Calculated properties

Crystal, Symmetry, Case, Theory, Remark, Ionization potential [eV]
NaSrAs, F-43m, "(110) surface, 12.6 Å film", SOGGA, -, 3.58
(112̄0)-oriented BiCaMg₂P surface, P3m1, 8.9 Å film, HSE06, -, 4.52
(010)-oriented STe₂Zn₃ surface, Imm2, 12.4 Å film, BEEF-vdW, -, 5.41
CsNaPo, P4/nmm, "(100) surface, 13.4 Å film", r²SCAN, -, 3.85
(112̄0)-oriented lead(II) selenide surface, P6₃/mmc, 4.2 Å film, PBEsol, -, 4.85
YTlSSe, P63mc, "(11-20) surface, 4.0 Å film", PBEsol, -, 5.34
GaAl4As5, I-4m2, "(100) surface, 6.0 Å film", r²SCAN+D4, -, 5.54
(001)-oriented Br₃HgRb surface, C2/m, 20.4 Å film, LDA, -, 6.39
(100)-oriented AlInSe₂ surface, C2/c, 12.0 Å film, r²SCAN+rVV10, -, 5.30
(100)-oriented AsGaIn₂Sb₂ surface, I4̄m2, 4.4 Å film, mBEEF, -, 5.06
CuGeO3, -, sheet, HSE06, -, 8.17
(010)-oriented O₂Y surface, C2/m, 9.3 Å film, LDA, -, 4.20
Hf₂S₇Se₃Zr₃, Cm, "two-dimensional crystal, 1 layer", r²SCAN+D3(BJ), -, 6.28
Cd₃MgS₆Zn₂, -, "thin film exposing the (101̄0) face, about 12 Å thick ({11-20} on the underlying hexagonal axes), with Te for the outermost S", TM, -, 5.96
(010)-oriented AgGeP₃Si surface, Cm, 7.5 Å film, WC, -, 5.24
(0001)-oriented cesium nonachlorodibismuthate surface, P321, 9.4 Å film, PBEsol, -, 6.38
VPt3S2Se6, -, sheet, r²SCAN, -, 5.50
(112̄0)-oriented Cl₆KMgSb surface, P312, 10.0 Å film, HISS, -, 7.94
(010)-oriented CdSe₂Te₂Zn₃ surface, Cm, 8.4 Å film, HISS, -, 6.38
(001)-oriented SSe₄Sn₅ surface, I4/mmm, 14.8 Å film, HISS, -, 4.12
(100)-oriented hafnia surface, C2/m, 7.7 Å film, LDA, -, 7.17
VTeI, P21/m, "sheet, 2 layers", rSCAN, -, 5.34
(110)-oriented Co₂Ge₃O₈ surface, C2/m, 14.7 Å film, HSE12s, -, 8.09
AgCl₃Co, -, two-dimensional crystal, vdW-DF2, -, 6.63
PdSnSe4, C2/m, "sheet, 1 layer", r²SCAN+D3(BJ), -, 5.90
(100)-oriented Pb₂SSe surface, Pmn2₁, 8.6 Å film, PBEsol, -, 4.55
Hf₂Se₆Sn, -, "neutral Hf on the Sn site in a sheet, 36-atom cell", HSE06, -, 6.36
(010)-oriented KLi₂Sb surface, Pmmn, 14.0 Å film, HISS+SOC, -, 3.38
MgPSe₃, -, two-dimensional crystal, HSE06, -, 6.60
Ca₂I₆Mn, -, "neutral Mn on the Ca site in a sheet, 36-atom cell", PBEsol, -, 5.79
MnS6F2, C2/m, "sheet, 1 layer", r²SCAN+rVV10, not the ground state, 5.22
(100)-oriented BaNb₂O₈Sn surface, C2/m, 4.5 Å film, HSE06, -, 6.90